Crystal, Symmetry, System, Functional, Result
FeCo6Pt, "P4/mmm, #123", -0.75% biaxial strain in the (110) plane, DFT (PBEsol), lattice strain Δd/d0 of the (110) planes 0.545 %
ordered Mg0.5Cd0.5Se, "Aem2, #39", -, PET-OMat-S (machine-learned potential), relative energy vs. I-42d ordering 0.243 meV atom⁻¹